First-principles data

V$_3$CAs (Cmcm), compare: mixture | PBEsol against the same mixture relaxed again | energy in PBEsol above the mixture of its competing phases: -21 meV per atom
Fe$_5$Co$_4$Al (P4/mmm), compare: mixture | PBEsol against the same mixture relaxed again | energy in PBEsol above the mixture of its competing phases: 59 meV per atom